According to rev-vdW-DF2, AlI3 adsorbed on Al/Rh-terminated RhAl(110) precovered with 4.9 I per nm² (1.01 nm² cell) (remark: an adsorbed state may be short-lived) has a net adsorbate charge (Bader partitioning of the electron density) of -0.11 e, a work-function difference between the surface with and without the adsorbate of 0.35 eV and a highest adsorbate normal-mode frequency (harmonic approximation) of 321 cm⁻¹.
According to rev-vdW-DF2, HCOO(ad) on a Rh(211) slab preloaded with 1.7 C5H4Et groups per nm² (slab area 1.78 × 10⁻¹⁴ cm² per cell) has a net adsorbate charge (Bader partitioning of the electron density) of -0.60 e, a work-function difference between the surface with and without the adsorbate of 0.02 eV and a highest adsorbate normal-mode frequency (harmonic approximation) of 2911 cm⁻¹.
According to rev-vdW-DF2, NH adsorbed on Al/Cu-terminated θ-CuAl2(101) has a net adsorbate charge (Bader partitioning of the electron density) of -1.45 e, an adsorption-induced work function shift Δφ for a surface area of 1.41 nm² per adsorbate of -0.18 eV and a highest adsorbate normal-mode frequency (harmonic approximation) of 3392 cm⁻¹.
According to rev-vdW-DF2, CH3N(CH2)CH3 adsorbed on Al/Cu-terminated η2-CuAl(001) (axes b < c < a) has a net adsorbate charge (Bader partitioning of the electron density) of -0.83 e, an adsorption-induced work function shift Δφ for a surface area of 1.23 nm² per adsorbate of -0.61 eV and a highest adsorbate normal-mode frequency (harmonic approximation) of 3015 cm⁻¹.
According to rev-vdW-DF2, Ru(C6H6)(chd) adsorbed on Al-terminated RuAl(100) precovered with 16.1 H per nm² (1.61 nm² cell, chd: 1,3-cyclohexadiene) has a net adsorbate charge (Bader partitioning of the electron density) of -1.34 e, a work-function difference between the surface with and without the adsorbate of -1.16 eV and a highest adsorbate normal-mode frequency (harmonic approximation) of 3075 cm⁻¹.
At the rev-vdW-DF2 level, HCO adsorbed on the (10-15) surface of Ru precovered with 2.4 Me-amd per nm² (1.69 nm² cell, Me-amd: N,N'-dimethylacetamidinate) (remark: an adsorbed state may be short-lived) shows a net adsorbate charge (Bader partitioning of the electron density) of -0.88 e, a work-function difference between the surface with and without the adsorbate of -0.05 eV and a highest adsorbate normal-mode frequency (harmonic approximation) of 1812 cm⁻¹.
According to r2SCAN+rVV10, MoO2Cl2 on unpassivated, bare Nb(110) (intact molecule, surface coverage 0.81 nm^-2) (remark: partly dissociated, with a bond stretched by over 18%) has a Bader net charge on the adsorbed molecule or its fragments of -3.18 e and a ΔΦ_ads of -0.45 eV.
At the rev-vdW-DF2 level, H adatom on Al-terminated NiAl(100) shows a net adsorbate charge (Bader partitioning of the electron density) of -0.72 e, an adsorption-induced work function shift Δφ for a surface area of 1.0 nm² per adsorbate of 0.15 eV and a highest adsorbate normal-mode frequency (harmonic approximation) of 1761 cm⁻¹.
According to rev-vdW-DF2, SiH4 adsorbed on Si-terminated PtSi(011) (b < a < c) precovered with 6.3 Cl nm⁻² (slab area 1.58 × 10⁻¹⁴ cm² per cell) has a net adsorbate charge (Bader partitioning of the electron density) of 0.00 e, a work-function difference between the surface with and without the adsorbate of 0.01 eV and a highest adsorbate normal-mode frequency (harmonic approximation) of 2179 cm⁻¹.
According to rev-vdW-DF2, SiH3SiH2 on the (321) surface of molybdenum precovered with 7.2 chlorine atoms per nm² (slab area 1.11 × 10⁻¹⁴ cm² per cell) (remark: the layer rearranges into a higher form than its reference, and a lower one may exist; an adsorbate has partly split; an adsorbed state may be short-lived) has a net adsorbate charge (Bader partitioning of the electron density) of -0.54 e, a work-function difference between the surface with and without the adsorbate of -0.21 eV and a highest adsorbate normal-mode frequency (harmonic approximation) of 2107 cm⁻¹.
At the r2SCAN+rVV10 level, WF6 adsorbed on GaN(10-10), with one F on each top Ga and one H on each top N (coverage 1.01 per nm², intact) shows a Bader net charge on the adsorbed molecule or its fragments of -0.01 e and an adsorption-induced vacuum level shift of -0.34 eV.
According to r2SCAN+rVV10, CHF3 adsorbed on bare hexagonal La2O3(0001) (intact molecule, surface coverage 0.83 nm^-2) has a Bader net charge on the adsorbed molecule or its fragments of -0.03 e and an adsorption-induced vacuum level shift of 0.04 eV.